DFT results

Formula, Case, Theory, Result
intermediate in the aqueous cleavage of the Si-H bond of SiH(OH)2-H by HF2⁻, "3 further explicit waters, etchant at 1 mol/L, associative path; at this point: adduct", ωB97M-V/SMD//B3LYP-D4, Wiberg bond order (WBO) of the silicon–hydrogen bond to the leaving group 0.86; IAO partial charge of the central Si 1.39 e; IAO-derived partial atomic charge on the H being displaced -0.23 e; new-bond Si–F Wiberg index 0.43
the intermediate in the aqueous oxidation of the Si-H bond of Si(SiH3)3-H (a cluster model of silicon) by HO2⁻, "no further explicit waters, etchant at 1 mol/L, multistep oxidation; at this point: adduct", ωB97M-V/SMD//B3LYP-D4, Wiberg bond order (WBO) of the silicon–hydrogen bond to the leaving group 0.87; IAO partial charge of the central Si 0.39 e; IAO-derived partial atomic charge on the H being displaced -0.17 e; new-bond Si–O Wiberg index 0.40
the second transition state in the aqueous cleavage of the Si-H bond of Si(SiH3)2(OH)-H (a cluster model of silicon) by HF2⁻ with NH4⁺, "3 further explicit waters, etchant at 1 mol/L, its parts already together, associative path; at this point: Si-H breaks and H transfer", ωB97M-V/SMD//B3LYP-D4, Wiberg bond order (WBO) of the silicon–hydrogen bond to the leaving group 0.33; IAO partial charge of the central Si 1.01 e; IAO-derived partial atomic charge on the H being displaced -0.32 e
second transition state in the aqueous cleavage of the Si-H bond of SiH(SiH3)2-H (a cluster model of silicon) by HF, "6 further explicit waters, etchant at 1 mol/L, associative path; at this point: Si-H breaks and H transfer", ωB97M-V/SMD//B3LYP-D4, Wiberg bond order (WBO) of the silicon–hydrogen bond to the leaving group 0.35; IAO partial charge of the central Si 0.57 e; IAO-derived partial atomic charge on the H being displaced -0.28 e